Calculated properties

* Cl hopping along the Rh/TiN coincidence interface (Rh(111) ∥ TiN(111), N-terminated), surface cell ratio 16:13, misorientation 13.9°, ε1 = -0.4% and ε2 = -0.4% in TiN: GGA-PBEsol (remark: the same calculation in r2SCAN missed its lab check; an idealized interface) segregation energy referenced to the solute's lowest-energy site in bulk Rh (negative values favor segregation) -1.34 eV
* Cu diffusion along the Σ3 (112)[1-10] symmetric tilt grain boundary in fcc Rh: GGA-PBEsol (remark: the same calculation in r2SCAN missed its lab check) segregation energy referenced to the solute's lowest-energy site in bulk Rh (negative values favor segregation) -0.17 eV
* interphase-boundary diffusion of Ni along coincidence-matched Rh(111)/β-Si$_{3}$N$_{4}$(0001), surface cell ratio 25:3, misorientation 30°, ε1 = 2% and ε2 = 2% in Si$_{3}$N$_{4}$: GGA-PBEsol (remark: the same calculation in r2SCAN missed its lab check; an idealized interface) segregation energy referenced to the solute's lowest-energy site in bulk Rh (negative values favor segregation) -0.38 eV
* interphase-boundary diffusion of Cl along coincidence-matched Rh(111)/N-terminated WC-prototype TaN(0001), surface cell ratio 16:13, misorientation 13.9°, ε1 = 1.5% and ε2 = 1.5% in TaN: r²SCAN (remark: this method missed its lab check; an idealized interface) segregation energy referenced to the solute's lowest-energy site in bulk Rh (negative values favor segregation) -1.73 eV